DFT results

cubic perovskite PbMoO₃, compare: mixture by RPBE against the same mixture → RPBE formation energy with respect to the mixture of competing phases 213 meV/atom